DFT results

Q: What does r2SCAN give for the bound Br–vacancy pair, with the vacancy on the W site, in NW (space group Pm-3m, #221) (Br coordinated by 3 W and 7 N, host N displaced from the lattice sites)?
A: The vibrational energy ħω of Br in the fixed host (lowest of three modes) is 18 meV, the vibrational energy ħω of Br in the fixed host (middle of three modes) is 25 meV and the vibrational energy ħω of Br in the fixed host (highest of three modes) is 42 meV.

Q: What does r2SCAN give for Br migration by the interstitial mechanism in Cu (space group Fm-3m) (on the way Br takes a site of Cu and pushes that atom out, at the highest saddle for diffusion in three dimensions, Br next to 12 Cu, host Cu displaced off the lattice sites)?
A: The vibrational energy ħω of Br in the fixed host (lowest of three modes) is 14 meV, the vibrational energy ħω of Br in the fixed host (middle of three modes) is 14 meV and the vibrational energy ħω of Br in the fixed host (highest of three modes) is 18 meV.